Calculated properties

[DFT-PBEsol] Sc5ZrIn4 in P4/mmm: cell volume per atom = 21.9 Å³/atom
[DFT-r2SCAN] Al4AsSb3 in P3m1: cell volume per atom = 27.8 Å³/atom
[rev-vdW-DF2] Bi4Sb2SeTe8 in Cm: cell volume per atom = 33.7 Å³/atom
[DFT-PBEsol] Sr2CaMgCl8 in Immm: cell volume per atom = 28.5 Å³/atom
[MACE-MPA-0 (machine-learned potential)] MgLaNS in Pmc21: cell volume per atom = 20.1 Å³/atom
[DFT-r2SCAN] Pb4Sn4Se2Te5S in C2/m: cell volume per atom = 31.3 Å³/atom
[DFT-HSE06] Ba3SrMg2S4Br4 in Amm2: cell volume per atom = 28.8 Å³/atom
[DFT-HSE06] InAlPSb in P3m1: cell volume per atom = 27.3 Å³/atom
[DFT-PBEsol] Zr8SnSi3Ge4 in Cm: cell volume per atom = 18.4 Å³/atom
[PET-OMat-S (machine-learned potential)] Ti6GeSi2 in P-62m: cell volume per atom = 16.0 Å³/atom
[DFT-PBEsol] Cs2TlMnCl6 in Fm-3m: cell volume per atom = 29.4 Å³/atom
[DFT-r2SCAN] Nb2CrMn in Fm-3m: cell volume per atom = 14.4 Å³/atom